First-principles data

* SrAu2Ga2 [Cmme, No. 67], Ge at the Ga position (Ge_Ga) (5-fold site), on 1 of 12 sublattice sites: DFT (r2SCAN) unit-cell edge length a 6.338 Å, b lattice parameter 6.397 Å, c lattice constant 10.53 Å, mean distance between the dopant and its 5 nearest neighbours 2.626 Å, change in average atomic volume -0.043 %
* rhombohedral Al4C3 [R-3m, No. 166], Sb at the C position (Sb_C) (5-fold site), on 1 of 27 sublattice sites: DFT (r2SCAN) unit-cell edge length a 3.380 Å, c lattice constant 25.30 Å, mean distance between the dopant and its 5 nearest neighbours 2.442 Å, change in average atomic volume 3.964 %
* PdSe [P42/m, No. 84], Be at the Pd position (Be_Pd) (site 1 of 3), on 1 of 16 sublattice sites: DFT (r2SCAN) unit-cell edge length a 6.761 Å, c lattice constant 6.968 Å, mean distance between the dopant and its 4 nearest neighbours 2.331 Å, change in average atomic volume -0.726 %
* VWSiC3 [Cm]: DFT (r2SCAN) unit-cell edge length a 5.382 Å, b lattice parameter 3.107 Å, c lattice constant 8.257 Å, density ρ 7.188 g/cm³, avg. NN distance rNN 1.932 Å, mean bond length at the V site for 4-fold coordination 1.945 Å
* NbWS2Se2 [Cm, No. 8]: r2SCAN+D3(BJ) unit-cell edge length a 25.78 Å, b lattice parameter 3.322 Å, c lattice constant 5.752 Å
* Hf3Zr3C2N4 [P3m1, No. 156], P at the C position (P_C) (next to 6 Zr), on 1 of 6 sublattice sites: DFT (r2SCAN) unit-cell edge length a 3.278 Å, c lattice constant 16.05 Å, mean distance between the dopant and its 6 nearest neighbours 2.479 Å, change in average atomic volume 2.314 %
* CaAgF4 [I4/mcm, No. 140], Cl at the F position (Cl_F), on 1 of 16 sublattice sites: DFT (r2SCAN) unit-cell edge length a 5.599 Å, c lattice constant 11.02 Å, mean distance between the dopant and its 3 nearest neighbours 2.568 Å, change in average atomic volume 4.609 %
* TaW3Se6Te2 [Pmm2]: rVV10 unit-cell edge length a 3.451 Å, b lattice parameter 13.43 Å, c lattice constant 5.981 Å
* Cd4HgZn3Se8 [Cm, No. 8]: DFT (r2SCAN) unit-cell edge length a 28.71 Å, b lattice parameter 4.199 Å, c lattice constant 7.290 Å
* CrNbCN [R3m, No. 160]: DFT (r2SCAN) unit-cell edge length a 3.088 Å, c lattice constant 14.63 Å
* Pb6S5Se [P-3m1, No. 164], N at the S position (N_S) (site 2 of 3), on 1 of 15 sublattice sites: DFT (r2SCAN) unit-cell edge length a 4.211 Å, c lattice constant 20.64 Å, mean distance between the dopant and its 6 nearest neighbours 2.645 Å, change in average atomic volume -2.654 %
* Mg4CdZnO6 [C2/m]: DFT (r2SCAN) unit-cell edge length a 15.89 Å, b lattice parameter 3.038 Å, c lattice constant 5.282 Å